Relaxed structures from a DFT study of Ni on Al's site in InAlP2 (P-4m2)

They can include metastable forms and reference structures, such as a clean host or a free molecule. Learned potentials proposed many of the starting structures, and made any amorphous part.

A periodic cell (Al11In12NiP24, charge +2, net moment 1 μB), relaxed in DD-RSH-CAM:
48
Lattice="-4.0164 -8.0328 -5.6938 4.0164 -8.0328 5.6938 -8.0328 4.0164 5.6938" pbc="T T T"
Al -6.024 -6.007 -2.829
Ni -1.97 -6.014 -2.7
P -2.061 -8.135 -1.574
P -6.031 -8.025 -1.555
P -6.016 -3.996 -1.557
P -2.053 -3.895 -1.585
P -2.012 -12.082 -1.548
In -4.028 -8.045 0.012
In -8.026 -3.971 -0.036
In -4.017 -3.976 0.004
P -0.017 -10.035 1.548
P -4.014 -6.011 1.52
P -0.012 -6.012 1.523
P -3.998 -1.981 1.549
P 0.034 -14.045 1.632
P -4.036 -10.046 1.558
P -8.028 -6.004 1.553
P -8.044 -1.99 1.619
P -0.006 -1.989 1.564
Al -6.026 -10.04 2.843
Al -2.03 -10.031 2.843
Al -10.037 -6.084 2.828
Al -6.002 -6.02 2.819
Al -2.026 -6.011 2.816
Al -5.993 -1.982 2.811
Al -2.019 -1.989 2.848
P -6.028 -12.04 4.138
P -6.018 -8.029 4.128
P -1.986 -8.017 4.111
P 2.005 -7.99 4.139
P -6.033 -4.007 4.096
P -1.996 -4.008 4.111
P -6.046 0.019 4.116
In -3.994 -8.045 5.644
In -8.04 -4.006 5.631
In -4.014 -4.008 5.634
In -8.062 0.028 5.636
In -8.025 -12.024 5.677
In -8.013 -8.036 5.674
In -0.003 -8.014 5.693
In -0.01 -4.009 5.696
In -4.031 0.012 5.653
P -4.003 -6.02 7.241
P 0.017 -6.011 7.238
P -4.018 -2.004 7.238
Al -6.023 -5.95 8.513
Al -1.981 -6.009 8.531
Al -6.037 -2.001 8.506

A periodic cell (Al11In12NiP24, charge -1, net moment 2 μB), relaxed in DD-RSH-CAM:
48
Lattice="-4.0164 -8.0328 -5.6938 4.0164 -8.0328 5.6938 -8.0328 4.0164 5.6938" pbc="T T T"
Al -6.077 -6.032 -2.875
Al -2.002 -10.027 -2.816
P -2.016 -12.054 -1.569
P -2.003 -8.033 -1.57
P -6.021 -4.037 -1.566
P -2.01 -4.017 -1.573
P -6.023 -8.024 -1.547
In -0.027 -12.068 0.012
In -4.014 -12.039 0.005
In -0.033 -8.053 -0.018
In -8.027 -8.025 0.016
In -3.978 -8.048 -0.02
In -8.001 -3.986 0.02
In -3.984 -4.001 -0.026
In -0.039 -3.994 -0.02
P -0.094 -14.055 1.546
P -4.024 -6.024 1.531
P 0.003 -6.021 1.524
P -4.029 -10.037 1.574
P -0.005 -10.049 1.558
P -8.025 -6.013 1.565
P -7.937 -2.005 1.564
P -3.969 -2.009 1.561
P 0.024 -1.998 1.553
Ni -10.043 -2.009 2.741
Al -2.006 -6.017 2.814
Al 1.995 -6.024 2.837
Al -5.97 -2.004 2.842
Al 1.99 -10.054 2.88
Al -6.026 -10.046 2.884
Al -2.008 -10.048 2.855
Al -6.013 -6.025 2.857
Al -1.972 -2 2.852
P -2.007 -8.015 4.119
P 1.995 -8.025 4.124
P -6.021 -4.012 4.147
P -2.007 -4.02 4.136
P -6.028 -12.053 4.178
P -6.022 -8.029 4.165
P -6.025 -0.002 4.158
In -3.99 -8.058 5.712
In -0.004 -8.039 5.693
In 3.983 -8.009 5.708
In -4.014 -4.025 5.706
P -0.063 -6.023 7.241
P -4.037 -6.032 7.258
P -4.011 -2.009 7.261
Al -2.041 -6.023 8.565

A periodic cell (Al11In12NiP24, charge -2, net moment 1 μB), relaxed in DD-RSH-CAM:
48
Lattice="-4.0164 -8.0328 -5.6938 4.0164 -8.0328 5.6938 -8.0328 4.0164 5.6938" pbc="T T T"
In -4.043 -7.975 -5.638
Al -6.029 -6.023 -2.901
Al -1.999 -10.041 -2.796
P -2.008 -12.073 -1.564
P -6.02 -8.023 -1.558
P -2.003 -8.048 -1.6
P -6.033 -4.033 -1.567
P -2.012 -4.004 -1.605
In -3.969 -3.993 -0.052
In -0.02 -12.097 0.048
In -4.012 -12.045 0.002
In -0.049 -8.063 -0.042
In -8.028 -8.019 -0.003
In -3.958 -8.05 -0.045
In -8.003 -3.963 0.046
In -0.059 -3.983 -0.043
P -4.017 -6.023 1.521
P -0.003 -6.022 1.509
P -0.01 -14.05 1.606
P -4.035 -10.036 1.568
P 0.003 -10.039 1.56
P -8.027 -6.023 1.564
P -8.016 -2.009 1.604
P -3.982 -2.008 1.561
P 0.03 -2.005 1.559
Al -2.006 -10.052 2.847
Al -6.01 -6.033 2.848
Al -2.004 -6.024 2.809
Al 1.988 -6.026 2.829
Ni -10.032 -2.013 2.847
Al -6.016 -2.003 2.801
Al -1.974 -1.996 2.841
Al -6.03 -10.048 2.882
Al 1.991 -10.041 2.898
P -2.017 -8.021 4.12
P 2.004 -8.008 4.132
P -6.02 -4.013 4.13
P -2.006 -4.02 4.127
P -6.028 -0.002 4.142
P -6.032 -12.05 4.182
P -6.023 -8.033 4.166
In -3.998 -8.087 5.742
In -0.007 -8.035 5.69
In -4.02 -4.026 5.693
P -4.014 -2.007 7.248
P -4.039 -6.024 7.255
P -0.05 -6.021 7.251
Al -2.041 -6.015 8.563

A periodic cell (Al11In12NiP24, charge -3), relaxed in DD-RSH-CAM:
48
Lattice="-4.0164 -8.0328 -5.6938 4.0164 -8.0328 5.6938 -8.0328 4.0164 5.6938" pbc="T T T"
P -3.887 -6.018 -4.01
Al -5.965 -6.021 -2.922
Al -2.007 -9.987 -2.775
P -1.997 -7.907 -1.69
P -2.003 -4.14 -1.692
P -2.007 -12.059 -1.566
P -6.009 -4.041 -1.563
P -6.007 -8.011 -1.546
In -0.109 -8.073 -0.055
In -3.9 -8.045 -0.069
In -3.91 -3.988 -0.077
In -0.11 -3.963 -0.065
In -4.006 -12.046 0.004
In -8.032 -8.008 -0.007
In -0.03 -15.962 0.082
In -0.029 -12.144 0.075
In -7.985 -3.915 0.059
P -4.019 -6.019 1.518
P -0.014 -6.013 1.496
P 0.018 -10.053 1.555
P -4.026 -10.033 1.567
P -8.036 -6.006 1.559
P -4.004 -2.01 1.563
P 0.026 -1.991 1.556
P -8.159 -2.017 1.686
Al -1.987 -10.066 2.845
Al -2.007 -6.027 2.811
Al 1.974 -6.024 2.825
Ni -10.04 -2.009 2.845
Al -6.077 -2.006 2.777
Al -1.983 -1.98 2.84
Al -6.024 -10.051 2.887
Al 1.998 -10.092 2.924
Al -6.018 -6.03 2.85
P -2.015 -8.03 4.119
P 2.01 -8.017 4.133
P -6.046 -4.008 4.137
P -2.012 -4.013 4.134
P -6.043 -0.01 4.146
P -6.03 -12.051 4.191
P -6.029 -8.035 4.173
In 0 -8.039 5.688
In -4.037 -4.04 5.694
In -3.997 -8.146 5.761
P -4.015 -2.008 7.243
P -4.038 -6.048 7.251
P -0.029 -6.026 7.254
Al -2.036 -6.018 8.567

A periodic cell (Al11In12NiP24, charge +3), relaxed in DD-RSH-CAM with forces of up to 0.10 eV/Å left:
48
Lattice="-4.0164 -8.0328 -5.6938 4.0164 -8.0328 5.6938 -8.0328 4.0164 5.6938" pbc="T T T"
P -3.955 -6.008 -3.98
Al -6.046 -5.996 -2.787
Ni -2.007 -6.027 -2.776
P -2.034 -3.978 -1.75
P -2.098 -8.084 -1.731
P -2.025 -12.089 -1.552
P -6.045 -8.049 -1.597
P -6.028 -3.98 -1.536
In -8.001 -8.052 0.034
In -4.027 -8.054 -0.012
In -3.985 -4.021 -0.015
In -8.022 -3.97 0.092
P -4.021 -10.047 1.547
P -0.04 -10.023 1.532
P -4.003 -6.038 1.507
P -0.054 -6.047 1.502
P -4.011 -2.012 1.525
P -0.038 -2.031 1.513
P -7.997 -6.039 1.578
P -8.067 -1.974 1.73
Al -10.048 -6.124 2.764
Al -2.038 -6.042 2.848
Al -2.023 -2.038 2.838
Al -6.008 -10.036 2.868
Al -2.037 -10.014 2.862
Al -5.985 -6.049 2.853
Al -5.975 -2.022 2.882
P -6.012 -4.043 4.139
P -2.004 -4.03 4.116
P -5.996 -0.001 4.139
P -5.987 -12.01 4.203
P -5.996 -8.047 4.187
P -2.015 -8.033 4.164
P 1.997 -7.992 4.158
In -8.084 -4.016 5.575
In -8.06 -0.022 5.607
In -8.027 -12.02 5.69
In -8.028 -8.047 5.669
In -0.018 -8.011 5.718
In -3.988 -4.011 5.687
In -0.017 -4.018 5.697
In -4.01 -8.025 5.75
P -3.966 -5.989 7.294
P 0.016 -6.005 7.263
P -4.014 -2.022 7.281
Al -6.023 -5.916 8.468
Al -6.055 -2.019 8.484
Al -1.959 -5.991 8.601

A periodic cell (Al11In12NiP24, charge +3), relaxed in DD-RSH-CAM:
48
Lattice="-4.0164 -8.0328 -5.6938 4.0164 -8.0328 5.6938 -8.0328 4.0164 5.6938" pbc="T T T"
Al -6.051 -6.022 -2.83
Ni -2.005 -6.034 -2.697
P -2.054 -8.152 -1.592
P -6.033 -8.044 -1.57
P -6.02 -4.002 -1.559
P -2.048 -3.914 -1.616
P -2.018 -12.092 -1.538
In -4.04 -8.054 0.008
In -8.024 -3.999 0.016
In -4.028 -4.008 0.027
In -0.036 -3.998 -0.05
P -4.006 -6.035 1.526
P -0.013 -6.024 1.527
P -4.016 -1.99 1.539
P 0.014 -14.059 1.636
P -4.013 -10.055 1.555
P -0.012 -10.041 1.553
P -8.013 -6.031 1.579
P -8.045 -1.987 1.638
P -0.014 -2.002 1.568
Al -6 -10.032 2.846
Al -2.02 -10.027 2.845
Al -10.044 -6.117 2.827
Al -5.987 -6.035 2.845
Al -2.016 -6.028 2.835
Al -2.031 -2.016 2.848
Al -5.989 -2.002 2.856
P -6.002 -12.032 4.146
P -6.024 -8.036 4.145
P -2.006 -8.032 4.138
P 2.013 -7.996 4.146
P -6.03 -4.025 4.12
P -2.001 -4.023 4.118
P -6.03 0.008 4.137
In -8.049 -4.019 5.635
In -4.007 -4.012 5.644
In -8.005 -12.041 5.675
In -8.022 -8.04 5.679
In -4.016 -8.021 5.669
In 0 -8.018 5.693
In -0.015 -4.024 5.705
In -4.017 -0.005 5.673
P 0.002 -6.025 7.244
P -3.99 -6.011 7.278
P -4.01 -2.016 7.269
Al -6.025 -5.939 8.511
Al -6.037 -2.007 8.517
Al -1.967 -6.014 8.561

A periodic cell (Al11In12NiP24, charge +1), relaxed in DD-RSH-CAM:
48
Lattice="-4.0164 -8.0328 -5.6938 4.0164 -8.0328 5.6938 -8.0328 4.0164 5.6938" pbc="T T T"
Al -6.14 -6.017 -2.827
P -2.02 -7.987 -1.655
P -2.032 -4.048 -1.659
P -2.021 -12.038 -1.568
P -6.04 -8.037 -1.57
P -6.054 -4 -1.557
In -4.005 -8.011 -0.061
In -4.009 -4.038 -0.053
In -0.014 -16.033 -0.005
In -0.019 -12.073 -0.009
In -4.029 -12.026 -0.006
In -8.017 -8.029 0.018
In -8.016 -3.966 0.066
P -4.024 -10.007 1.531
P -0.034 -10.02 1.529
P -4.015 -6.029 1.525
P 0.001 -6.018 1.517
P -3.957 -2.023 1.506
P 0.001 -2.007 1.518
P -7.999 -6.018 1.567
P -0.087 -14.029 1.677
P -7.961 -1.991 1.706
Ni -10.052 -1.984 2.655
Al -2.039 -10.022 2.845
Al -10.03 -6.018 2.793
Al -2.012 -6.021 2.823
Al -1.989 -2.009 2.834
Al -6.008 -10.018 2.872
Al -5.996 -6.025 2.859
Al -5.911 -1.995 2.861
P -2.027 -8.023 4.133
P 1.991 -8.005 4.133
P -5.986 -4.014 4.143
P -2.002 -4.017 4.116
P -6.009 -12.006 4.19
P -6.009 -8.025 4.187
P -5.996 0.013 4.152
In -8.05 -3.984 5.599
In -8.066 0 5.607
In -4.003 -8.039 5.741
In -0.022 -8.024 5.689
In -3.985 -4.005 5.699
P -0.062 -6.005 7.228
P -4.01 -6.003 7.279
P -3.992 -2.002 7.269
Al -6.04 -6.001 8.49
Al -6.024 -1.994 8.496
Al -2.014 -5.997 8.585

A periodic cell (Al11In12NiP24, charge +1), relaxed in DD-RSH-CAM:
48
Lattice="-4.0164 -8.0328 -5.6938 4.0164 -8.0328 5.6938 -8.0328 4.0164 5.6938" pbc="T T T"
Al -6.125 -6.022 -2.848
P -2.03 -12.045 -1.56
P -6.036 -8.031 -1.563
P -2.008 -8.035 -1.6
P -6.034 -4.008 -1.573
P -2.025 -3.982 -1.6
In -8.02 -8.024 0.019
In -4.009 -8.017 -0.041
In -8.01 -3.994 0.036
In -4.018 -4.02 -0.024
P -4.023 -10.018 1.54
P -0.022 -10.032 1.539
P -4.022 -6.023 1.528
P -0.001 -6.016 1.542
P -3.961 -2.002 1.52
P 0.005 -1.994 1.546
P -0.109 -14.047 1.591
P -8.012 -6.014 1.563
P -7.908 -1.991 1.598
Ni -10.042 -1.987 2.676
Al -2.029 -10.027 2.842
Al -10.025 -6.034 2.82
Al -2.022 -6.012 2.827
Al -1.996 -2.007 2.848
Al -6.008 -10.024 2.872
Al -6.007 -6.017 2.852
Al -5.919 -1.991 2.862
P -2.021 -8.021 4.125
P 1.987 -8.017 4.123
P -5.994 -4.007 4.138
P -2.013 -4.015 4.126
P -6.009 -12.034 4.168
P -6.013 -8.019 4.166
P -6.008 0.013 4.158
In -8.032 -4.001 5.631
In -8.058 0.011 5.634
In -8.05 -8.029 5.666
In -4.005 -8.012 5.718
In -0.014 -8.018 5.68
In -3.999 -3.999 5.709
In -0.018 -4 5.693
P -0.066 -6.013 7.228
P -4.02 -6.005 7.257
P -3.997 -1.995 7.267
Al -6.037 -5.995 8.509
Al -6.015 -1.995 8.515
Al -2.029 -6.012 8.565
In -4.033 -3.991 11.356

A periodic cell (Al11In12NiP24, charge +2, net moment 3 μB), relaxed in DD-RSH-CAM:
48
Lattice="-4.0164 -8.0328 -5.6938 4.0164 -8.0328 5.6938 -8.0328 4.0164 5.6938" pbc="T T T"
Al -6.029 -6.02 -2.875
Ni -1.997 -5.979 -2.744
P -2.014 -12.059 -1.567
P -6.026 -8.021 -1.565
P -6.028 -4.013 -1.57
P -2.019 -8.096 -1.539
P -2.013 -3.896 -1.512
In -4.02 -8.032 -0.029
In -8.037 -3.977 -0.041
In -4.029 -3.994 -0.027
P -4.015 -6.013 1.55
P 0.004 -6.017 1.534
P 0.018 -14.043 1.615
P 0.004 -10.062 1.559
P -4.02 -10.046 1.56
P -8.024 -5.999 1.551
P -8.041 -2.001 1.606
P -4.004 -1.98 1.571
P 0.007 -1.963 1.562
Al -6.034 -10.034 2.834
Al -2.008 -10.041 2.838
Al -10.033 -6.03 2.824
Al -6.018 -6.014 2.841
Al -2 -6.021 2.826
Al -6.023 -1.993 2.83
Al -1.994 -1.999 2.845
P -6.039 -12.027 4.132
P -6.022 -8.032 4.127
P -2.004 -8.029 4.113
P 2.003 -7.996 4.129
P -6.025 -4.009 4.123
P -2.003 -4.015 4.118
P -6.034 0.016 4.128
In -8.041 -4.019 5.648
In -4.015 -4.012 5.647
In -8.047 -12 5.671
In -4.005 -8.056 5.655
In -8.034 -8.049 5.65
In -0.006 -8.023 5.655
In -0.003 -4.014 5.659
In -8.033 0.035 5.677
In -4.023 0.018 5.651
P -4.014 -6.026 7.238
P -0.017 -6.018 7.249
P -4.016 -1.997 7.23
Al -6.014 -5.981 8.525
Al -2.018 -6.011 8.544
Al -6.027 -1.999 8.503

A periodic cell (Al11In12NiP24, net moment 3 μB), relaxed in HSE06:
48
Lattice="-4.0164 -8.0328 -5.6938 4.0164 -8.0328 5.6938 -8.0328 4.0164 5.6938" pbc="T T T"
In -4.005 -8.006 -5.672
Al -6.006 -6.017 -2.841
Ni -2.011 -6.026 -2.82
P -6.027 -8.037 -1.558
P -2.017 -8.004 -1.597
P -2.016 -4.054 -1.603
P -2 -12.049 -1.543
P -6.035 -4.006 -1.542
In 0.013 -12.066 0.017
In -4.01 -8.027 -0.017
In -8.039 -3.991 0.026
In -4.007 -4.019 -0.017
In -0.018 -4.021 -0.027
P -4.016 -10.035 1.539
P -0.005 -10.036 1.545
P -8.029 -6.025 1.546
P -4.015 -6.025 1.539
P -0.002 -6.026 1.541
P -4.031 -2.012 1.538
P -0.012 -2.011 1.539
P 0.066 -14.05 1.621
P -8.105 -2.006 1.614
Al -6.023 -10.037 2.847
Al -2.013 -10.038 2.85
Al -10.042 -6.026 2.828
Al -6.021 -6.029 2.847
Al -2.012 -6.032 2.847
Al -6.048 -2.009 2.839
Al -2.02 -2.011 2.841
P -6.024 -4.019 4.139
P -2.007 -4.018 4.137
P -6.025 0 4.139
P -6.022 -12.039 4.152
P -6.021 -8.035 4.15
P -2.017 -8.037 4.153
P 2.016 -8.032 4.154
In -4.023 -8.049 5.72
In 0 -8.028 5.695
In -8.046 -4.012 5.668
In -4.013 -4.016 5.688
In 0.001 -4.018 5.692
In -4.016 0.001 5.688
P -4.006 -6.019 7.245
P 0.012 -6.02 7.245
P -4.016 -2.007 7.239
Al -6.019 -6.026 8.53
Al -6.025 -2.01 8.535
Al -1.998 -6.018 8.55

A periodic cell (Al11In12NiP24, charge +1, atomic moments summing to 1.4 μB), relaxed in r2SCAN with forces of up to 0.14 eV/Å left:
48
Lattice="-4.0164 -8.0328 -5.6938 4.0164 -8.0328 5.6938 -8.0328 4.0164 5.6938" pbc="T T T"
Al -6.031 -6.021 -2.818
P -2.027 -7.948 -1.679
P -6.036 -8.046 -1.564
P -2.025 -4.082 -1.64
P -1.994 -12.036 -1.539
P -6.034 -4.006 -1.542
In -4.01 -8.01 -0.04
In -12.032 -3.998 0.018
In -8.038 -3.994 0.032
In -4.002 -4.016 -0.019
In -0.028 -4.024 -0.038
P -4.005 -10.026 1.531
P -4.013 -6.026 1.531
P -0.012 -6.024 1.542
P -4.024 -2.015 1.543
P -0.014 -2.017 1.54
P -0.009 -10.023 1.555
P -8.02 -6.03 1.55
P 0.066 -14.072 1.668
P -8.105 -2.031 1.668
Al -6.015 -10.038 2.84
Al -10.039 -6.025 2.795
Al -6.013 -6.04 2.842
Ni -10.042 -1.99 2.832
Al -2.017 -2.021 2.842
Al -2.02 -10.037 2.857
Al -2.022 -6.043 2.851
Al -6.018 -2.008 2.86
P -6.024 -4.031 4.133
P -2.01 -4.029 4.128
P -6.027 0.002 4.14
P -6.014 -12.033 4.152
P -6.02 -8.045 4.159
P -2.023 -8.048 4.164
P 2.017 -8.016 4.155
In -8.052 -3.992 5.641
In -8.008 -8.04 5.721
In -4.033 -8.04 5.736
In 0.001 -8.032 5.699
In -4.009 -4.023 5.693
In -0.003 -4.014 5.69
In -4.017 -0.011 5.696
P 0.012 -6.017 7.244
P -4.006 -6.023 7.273
P -4.017 -2.013 7.253
Al -6.019 -6.012 8.542
Al -6.028 -2.005 8.527
Al -1.988 -6.014 8.561

A periodic cell (Al11In12NiP24, charge +1, net moment 2 μB), relaxed in DD-RSH-CAM:
48
Lattice="-4.0164 -8.0328 -5.6938 4.0164 -8.0328 5.6938 -8.0328 4.0164 5.6938" pbc="T T T"
Al -6.04 -6.029 -2.871
Ni -2.014 -5.995 -2.749
P -2.017 -12.064 -1.564
P -6.019 -8.028 -1.56
P -6.016 -4.027 -1.568
P -2.01 -8.106 -1.538
P -2.029 -3.911 -1.516
In -0.015 -12.078 -0.02
In -4.013 -8.049 -0.005
In -8.01 -3.977 -0.021
In -4.028 -3.994 0.013
In -0.017 -3.99 -0.024
P -4.01 -6.029 1.533
P -0.003 -6.023 1.536
P 0.006 -14.053 1.604
P -0.002 -10.059 1.564
P -4.023 -10.048 1.552
P -8.021 -6.015 1.557
P -8.035 -2.017 1.624
P -4.006 -1.996 1.568
P 0.003 -1.977 1.571
Al -6.016 -10.055 2.847
Al -2.022 -10.051 2.847
Al -10.028 -6.041 2.835
Al -6.002 -6.031 2.836
Al -2.015 -6.027 2.834
Al -6.006 -2.002 2.841
Al 2.003 -10.006 2.85
Al -2.011 -2.003 2.858
P -6.032 -8.046 4.141
P -1.999 -8.039 4.124
P 1.991 -7.998 4.137
P -6.022 -4.027 4.134
P -1.999 -4.023 4.125
P -6.029 0.002 4.148
P -6.026 -12.047 4.151
In -8.045 -12.019 5.672
In -4.01 -8.054 5.663
In -0.011 -8.032 5.702
In -8.041 -4.036 5.661
In -4.009 -4.031 5.662
In -0.005 -4.017 5.693
In -4.007 -0.003 5.669
P -0.018 -6.02 7.241
P -4.01 -2.015 7.25
P -4.016 -6.043 7.269
Al -6.031 -2.004 8.511
Al -1.997 -6.027 8.555

A periodic cell (Al11In12NiP24, net moment 3 μB), relaxed in DD-RSH-CAM:
48
Lattice="-4.0164 -8.0328 -5.6938 4.0164 -8.0328 5.6938 -8.0328 4.0164 5.6938" pbc="T T T"
Al -6.035 -6.019 -2.863
Ni -2.004 -6.031 -2.771
P -2.009 -12.071 -1.558
P -6.017 -8.032 -1.563
P -6.028 -4.017 -1.555
P -2.015 -8.118 -1.529
P -2.019 -3.949 -1.546
In -0.006 -16.034 -0.004
In -4.013 -8.053 0.002
In -8.025 -3.987 0.018
In -4.007 -3.991 -0.004
In -0.024 -3.989 -0.027
P -4.018 -6.025 1.534
P -0.004 -6.026 1.527
P 0 -14.049 1.593
P -4.03 -10.05 1.569
P 0.008 -10.058 1.573
P -8.024 -6.029 1.551
P -8.033 -2.008 1.58
P -4.014 -1.995 1.562
P 0.013 -1.989 1.564
Al -10.023 -6.053 2.836
Al -6.018 -6.029 2.844
Al -2.014 -6.029 2.832
Al -6.033 -1.999 2.829
Al -2.004 -2.006 2.844
Al -6.038 -10.049 2.854
Al -2.015 -10.042 2.855
P -6.015 -8.039 4.139
P -2.017 -8.03 4.132
P 2.005 -8.008 4.132
P -6.022 -4.016 4.132
P -2.003 -4.02 4.123
P -6.033 0.006 4.141
P -6.025 -12.043 4.155
In -8.025 -8.052 5.678
In -4.013 -8.055 5.715
In -0.006 -8.03 5.692
In -8.041 -4.041 5.663
In -4.011 -4.018 5.681
In -0.006 -4.014 5.693
In -4.014 0.007 5.678
P -4.01 -6.015 7.248
P -0.018 -6.019 7.243
P -4.02 -2.004 7.235
Al -6.005 -6.001 8.54
Al -6.03 -2.01 8.511
Al -2.012 -6.016 8.554

A periodic cell (Al11In12NiP24, charge +1, atomic moments summing to 1.5 μB), relaxed in r2SCAN:
48
Lattice="-4.0164 -8.0328 -5.6938 4.0164 -8.0328 5.6938 -8.0328 4.0164 5.6938" pbc="T T T"
Al -6.014 -6.02 -2.828
P -6.03 -8.04 -1.563
P -2.031 -7.925 -1.643
P -2.017 -4.115 -1.616
P -2.004 -12.031 -1.545
P -6.023 -4.006 -1.549
In -4.017 -8.011 -0.022
In -8.035 -3.991 0.014
In -4.008 -4.028 -0.007
P -4.004 -10.029 1.53
P -0.01 -10.04 1.547
P -4.014 -6.027 1.55
P -4.032 -2.015 1.539
P -0.025 -2.005 1.543
P -8.023 -6.018 1.553
P -0.008 -6.026 1.557
P 0.085 -14.066 1.654
P -8.123 -2.019 1.656
Al -6.013 -10.034 2.836
Al -10.044 -6 2.803
Ni -10.042 -1.995 2.83
Al -2.03 -2.017 2.849
Al -2.017 -10.038 2.853
Al -6.018 -6.03 2.852
Al -2.019 -6.038 2.863
Al -6.035 -2.009 2.857
P -6.016 -12.031 4.145
P -6.029 -4.024 4.143
P -2.009 -4.023 4.136
P -6.025 0.002 4.14
P -6.023 -8.041 4.153
P -2.012 -8.048 4.158
P 2.013 -8.04 4.15
In -8.02 -12.029 5.696
In -8.019 -8.049 5.7
In -4.025 -8.044 5.713
In 0.002 -8.032 5.7
In -8.055 -3.994 5.655
In -4.011 -4.017 5.691
In -0.003 -4.017 5.692
In -8.047 -0.01 5.669
In -4.015 -0.003 5.694
P 0.02 -6.019 7.241
P -3.998 -6.028 7.263
P -4.017 -2.008 7.253
Al -6.016 -6.045 8.524
Al -6.025 -2.01 8.53
Al -1.982 -6.017 8.555
